Simulation summary

Co$_5$TaV$_2$ (space group #139), (100) face, 3.6 Å film by r²SCAN (remark: doubtful: it includes the strain energy of another functional's geometry) -> surface energy γ 2.87 J/m^2
Lu2ZnO4 (space group C2/m), neutral O vacancy (site 3 of 4), 28-atom cell, from the pure elements by WC (remark: doubtful: it includes the strain energy of another functional's geometry) -> E$_f$ 4.79 eV
TiNb5Mo6 (space group Immm), neutral Ti-on-Mo antisite (next to 7 Nb and 1 Ti), 24-atom cell, from the pure elements by OFR2 (remark: doubtful: it includes the strain energy of another functional's geometry) -> E$_f$ 0.15 eV
CLaRu$_2$Zn$_2$ (space group #123) by r²SCAN -> electronic density of states near the Fermi level (within about 0.4 eV) 0.450 states/eV per atom